Simulation summary

Calculations on MgS (space group F-43m) with HSE06 yield a theoretical smallest valence-to-conduction band separation at the same k-point of 4.53 eV.
With r2SCAN, we obtain for the MgZn$_{3}$Se$_{4}$(102) surface (space group I$\bar{4}$2m) an ionization energy of 6.1 eV.
Calculations on hexagonal lithium peroxide with PBE0 yield a formation energy of -1.4 eV/atom. In experiments on it, the formation enthalpy is -634.3 kJ/mol (298.15 K).
Calculations on Hf$_{3}$Zr$_{5}$N$_{8}$ (space group P$\bar{3}$m1) with r2SCAN yield a calculated density of 9.60 g/cm^3, an energy above the convex hull of competing phases of 0 meV atom⁻¹, a crystal binding energy relative to isolated atoms of 7.33 eV/atom and a total DOS at the Fermi energy of 0.07 per eV per atom.